Calculated properties

At the B2GP-PLYP-D3(BJ)//ωB97X-D3(BJ) level, the gas-phase dissociative electron attachment e⁻ + RuMe(CO)2 → Ru(CO)2 + CH3⁻ (remark: not checked against measurements) shows a reaction threshold energy from thermochemistry at 0 K of 2.02 eV. At the RPBE//r2SCAN+rVV10 level, the etch step (*Ge)(*Si)(*SiH)SiH + F2(g) → (*Si)(*SiH)SiHF + *GeF (F2 breaking the Si-Ge back bond; Ge in place of one of the site's Si neighbours) on silicon (100)-(2×1) with a single hydrogen on each dimer atom (1.18 nm² cell) (remark: not checked against measurements) shows a reaction energy from the separated reactants to the product of -5.38 eV. At the HSE06 on r2SCAN geometries level, a Zn atom (bonded to 4 O at 1.89 to 2.04 Å) in amorphous InGaZnO4 quenched at 3 K/ps (defect-free, quenched sample 4) (remark: such values missed their lab check; a learned potential made the glass) shows a nuclear quadrupole coupling constant C_Q of ⁶⁷Zn of 20.3 MHz. At the r2SCAN on r2SCAN+rVV10 geometries level, one H2 molecule in vitreous Al2SiO5 (at one cell's bottleneck, in a ring of 4 Al, 4 Si and 8 O atoms, centred 1.62 Å from the nearest atom of the undisturbed glass, closest contact H to O 1.94 Å) (remark: not checked against measurements; a learned potential made the glass) shows an energy barrier for permeation from the gas phase to the highest saddle point on the most favourable path through the glass of 1.38 eV and an overall diffusion barrier along the optimal minimum-energy path (MEP) through the glass, referenced to the lowest-energy site of 1.40 eV. At the scalar-relativistic MP2 level, the strontium–cadmium neutral-atom pair in isolation (lowest electronic state found, head-on collision, by centre-of-mass energy) (remark: not checked against measurements) shows a distance of closest approach at 1 eV of 2.699 Å, a distance of closest approach at 3 eV of 2.323 Å, a distance of closest approach at 10 eV of 1.867 Å, a distance of closest approach at 100 eV of 1.181 Å, a distance of closest approach at 300 eV of 0.926 Å and a distance of closest approach at 1000 eV of 0.684 Å. According to PBEsol, a single Mn adatom at a close-packed step of Cu(100) (remark: the same calculation in r2SCAN+rVV10 missed its lab check on barriers) has a migration barrier on the upper terrace, by hopping of 0.514 eV, an energy barrier for hops parallel to the step, at its lower edge of 0.328 eV, an interlayer hopping barrier E_a, upper step edge → lower terrace of 0.846 eV, an Ehrlich-Schwoebel (ES) barrier, hopping mechanism, as descent saddle minus terrace saddle of 0.446 eV, a descent saddle-point energy for the exchange mechanism, relative to the upper-edge adsorption site of 0.530 eV and an E_ES (exchange), descent saddle relative to terrace saddle of 0.131 eV. At the HSE06 on r2SCAN geometries level, an In atom (bonded to 5 O; 3.75 Å from the defect) at interstitial H (charge -1; as H on metal; nearest metals Zn at 1.6 Å, Ga at 1.8 Å, In at 3.0 Å, In at 3.2 Å and Zn at 3.3 Å) in amorphous mixed oxide of indium, gallium and zinc in the atomic proportions 2:1:1 (remark: such values missed their lab check, which had only other elements; a learned potential made the glass; usually not the lowest form at this charge) shows a ¹¹⁵In quadrupole coupling C_Q (eQV_zz/h) of -228 MHz. At the r2SCAN+rVV10 level, the band of the rock of CH3 bonded to C (mixed with the twist of CH2 bonded to C and S; C-C stretch of CH3 bonded to C; the higher in wavenumber of 2 such; 2 modes per cell) at the reacting site after the step OH* + EtSH → SEt* + H2O on HfO2(-111) (monoclinic, hydroxylated, terminal OH 2.3/nm², bridging OH 2.3/nm²) (1.3 nm² cell) (remark: the product may have lower forms) shows a band composition (share of the assigned motion) of 38 %. According to CCSD(T)//ωB97X-D3(BJ), the gas-phase dissociative ionization e⁻ + GaOBr → GaBr⁺ + O + 2 e⁻ (remark: not checked against measurements) has a reaction threshold energy from thermochemistry at 0 K of 12.84 eV. At the r2SCAN+rVV10//rev-vdW-DF2 level, the surface reaction CH3O_ads → CH3_ads + O_ads on TiN(100), N/Ti termination (remark: the same calculation in rev-vdW-DF2 missed its lab check; a structure isn't fully relaxed) shows an activation energy from the adsorbed reactant of 2.01 eV. At the r2SCAN+rVV10 level, SiH2Br2-adsorbed hydroxylated α-Al2O3 (0001) surface, 15.3 bridging OH groups/nm² (coverage 0.73 per nm², intact) shows a shortest bond from adsorbate Si to surface O of 1.75 Å, a shortest H-bond distance r(H···Br), surface O-H donor of 2.31 Å, a largest Br-Si bond length change upon adsorption of 0.276 Å and a largest Si-H bond length change upon adsorption of -0.005 Å. At the PBEsol on HSE06 geometries level, a Ge substitutional on Si neighboring a missing N atom in beta-Si3N4 (space group P6_3/m, #176) (charge -2, spin 1/2, on the N site with 3 Si at a mean 1.74 Å, about Cs symmetry, nucleus: N with 3 Si at 1.71 to 1.78 Å, 3.78 Å from the atom with the most spin, mean of 2 alike) shows an a_iso(¹⁴N) of 12.7 MHz, a ¹⁴N anisotropic hyperfine constant b (A∥ = a + 2b) of 1.46 MHz, a quadrupolar coupling constant C_Q for nitrogen-14 of -2.04 MHz and a Voronoi spin population of the atom of 0.037 electrons. According to HSE06 on r2SCAN geometries, InGaZnO4:Hf (R3m, 25% substitution on the In site, [Hf] = 3.1×10²¹ cm⁻³) (crystal with Ga and Zn in separate layers, periodic array of neutral dopants, at the undoped r2SCAN lattice, no spin-orbit coupling) (remark: not checked against measurements) has a Fermi level referenced to the CBM in the charged, jellium-compensated undoped cell with as many conduction electrons of 2.116 eV. According to LAK + Boltzmann transport with a constant relaxation time, Ti2Rh (space group I4/mmm, #139) (r2SCAN structure) (remark: the same calculation in r2SCAN missed its lab check on Hall coefficients for a constant mean free path) has a low-field ordinary Hall constant at 295 K for a field applied along the a direction (positive if hole-like) of -0.984 ×10⁻¹⁰ m³/C, a low-field ordinary Hall coefficient R_H at 295 K for B ∥ c of 4.79 ×10⁻¹⁰ m³/C and an ordinary Hall coefficient R_0 in the weak-field limit at 295 K, averaged over directions (negative for electron-like carriers) of 0.941 ×10⁻¹⁰ m³/C. According to r2SCAN ΔSCF, an O atom (neighbours Ga at 1.82 Å (which has 4 O), Zn at 2.05 Å (4 O), Zn at 2.12 Å (5 O), In at 2.18 Å (5 O); 2.57 Å from the defect) at an O vacancy (charge 0; the missing O was bonded to 2 In and 1 Ga; nearest metals In at 1.7 Å, In at 1.8 Å, Ga at 2.4 Å, In at 3.0 Å and Ga at 3.4 Å) in amorphous mixed oxide of indium, gallium and zinc in the atomic proportions 3:2:1 (remark: not checked against measurements; a learned potential made the glass) has an O 1s core-level shift (CLS) from the mean O binding energy in the pristine film of 0.26 eV. According to CCSD(T)//ωB97X-D3(BJ), the dissociation of HfF3Cl into HfF2Cl and F in the gas phase (remark: not checked against measurements) has a bond cleavage energy at 0 K of 6.93 eV.